DFT results

reaction Ru(CH2CHCHCH2)(PhEt)* → Ru(CH2CHCCH2)(PhEt)* + H* on Ru(10-15) precovered with 1.2 PhEt per nm², 1.69 nm² cell, PhEt: ethylbenzene by harmonic transition-state theory on rev-vdW-DF2 (remark: this method missed its lab check on clean surfaces' barriers; an adsorbate's ring lies on the surface, and has nearly left its metal; may be too fast, as any rise to the separated fragments isn't counted) -> log10(k_f/s⁻¹) at 200 °C 7.4, log10(k_f/s⁻¹) at 300 °C 8.4, log10(k_f/s⁻¹) at 400 °C 9.2
bond cleavage in CH3CH2OH* yielding CH2CH2OH* and H* on the (111) facet of Ir after preadsorption of 1.9 C5H4Et per nm², slab area 1.61 × 10⁻¹⁴ cm² per cell by harmonic transition-state theory on RPBE//rev-vdW-DF2 -> log10(k_f/s⁻¹) at 200 °C -2.9, log10(k_f/s⁻¹) at 300 °C -0.5, log10(k_f/s⁻¹) at 400 °C 1.2, common logarithm of the rate constant of the back reaction in s⁻¹ per site, at 300 °C and unit coverages 2.9
the reaction RhCl(CO)2* → Rh(CO)2* + Cl* on Rh(211) precovered with 7.5 CO per nm², 1.07 nm² cell by harmonic transition-state theory on RPBE//rev-vdW-DF2 (remark: may be too fast, as any rise to the separated fragments isn't counted) -> log10(k_f/s⁻¹) at 200 °C 3.9, log10(k_f/s⁻¹) at 300 °C 5.5, log10(k_f/s⁻¹) at 400 °C 6.6
the reaction CO* → C* + O* on Mo(110) precovered with 6.2 I per nm², 1.12 nm² cell by harmonic transition-state theory on rev-vdW-DF2 (remark: this method missed its lab check on clean surfaces' barriers; the barrier may be too high, as the path starts above the reactants' lowest state) -> log10(k_f/s⁻¹) at 200 °C -0.3, log10(k_f/s⁻¹) at 300 °C 1.8, log10(k_f/s⁻¹) at 400 °C 3.3, common logarithm of the rate constant of the back reaction in s⁻¹ per site, at 300 °C and unit coverages -9.0